compound	case	method	remark	interatomic distance between the reacting nitrogen and hydrogen atoms at the transition state [angstrom]	interatomic distance between the reacting oxygen and hydrogen atoms at the transition state [angstrom]
amorphous HfO2 surface with an OH density of 6.7 nm⁻²	reaction Hf(NMe2)4 → HfC8H24N4(H)* (in which the surface's O-H bond parts, with what it took from the surface in brackets; Hf(NMe2)4 = tetrakis(dimethylamido)hafnium) at a full inhibitor layer of (dimethylamino)dimethyl(3,3,3-trifluoropropyl)silane (bound by SiMe2(C2H4CF3)(NMe2) + H* → SiC5H10F3* + C2H7N; 1.7 per nm²), 1.19 nm² cell	r2SCAN+rVV10	one patch of a glass that a learned potential made	1.28	1.27